Calculated properties

1. ZnCdMgO₃ (space group P3m1): PBE energy of formation -1.62 eV/atom